DFT results

* ZnInGaO4 (R3m), Ce replacing Ga, ordered model, charge +1: r2SCAN + T-matrix (remark: not checked against measurements; the defect's scattering is probably a little low; a charged defect's resonance can depend on the cell's size; the real, disordered material conducts heat much less well) lowest resonant phonon-scattering frequency (sharp or broad, from the scattering phase shifts) 2.3 THz
* rocksalt MgO, Cd replacing Mg, neutral: r2SCAN + T-matrix (remark: not checked against measurements) lowest resonant phonon-scattering frequency (sharp or broad, from the scattering phase shifts) 4.4 THz
* zinc-blende GaAs (F-43m), interstitial P, charge -1: r2SCAN + T-matrix (remark: not checked against measurements; the defect's scattering is probably a little low; a charged defect's resonance can depend on the cell's size) lowest resonant phonon-scattering frequency (sharp or broad, from the scattering phase shifts) 1.6 THz
* zincblende GeSi, Mg replacing Si, ordered model, charge -2: PBEsol (partly with r2SCAN force constants) + T-matrix (remark: not checked against measurements; the change in the bonds probably reaches beyond the atoms calculated; the real, disordered material conducts heat much less well) lowest resonant phonon-scattering frequency (sharp or broad, from the scattering phase shifts) 1.9 THz